First-principles data

With r²SCAN-D4/SMD//B3LYP-D4, we obtain for acid hydrolysis of the Zr–N bond by aqueous H<sub>3</sub>O⁺ in the ZrF<sub>3</sub>-NHZr(OH)<sub>3</sub> cluster model of an oxidized zirconium nitride surface (reactants plus 3 explicit H2O, etchant conc. 1 M, hydrolysis route) (remark: this method missed its lab check; the metal has fewer neighbors than in many solids, so may react far more easily than its film; the metal may hold too few waters; ωB97M-V's barriers on metals are below measured ones; forms with a further bridge, which can be much lower, were left out) a Gibbs energy of activation at 25 °C taken as the largest increase from the reactants or any preceding minimum of 52.6 kJ/mol and a log10(k<sub>Eyring</sub>/s⁻¹) per bond at 25 °C with 1 mol/L etchant of 3.6.
With ωB97M-V/C-PCM//B3LYP-D4, we obtain for the aqueous oxidation of the Ge-H bond of GeH(GeH3)2-H (a cluster model of germanium) by H2O2 with F⁻ (3 further explicit waters, etchant at 1 mol/L, its parts already together, one-step oxidation) (remark: this method missed its lab check; B3LYP-D4 and ωB97M-V disagree, so the saddle may be misplaced; probably too high, as this functional overestimates saddles with a long O-O bond; ωB97M-V's barriers for Ge and SiGe are far above those from measured etch rates) a Gibbs energy of activation at 25 °C taken as the largest increase from the reactants or any preceding minimum of 170.2 kJ/mol and a log10 of the pseudo-first-order Eyring rate constant per bond in s⁻¹ at 25 °C and 1 mol/L preassociated etchant of -17.0.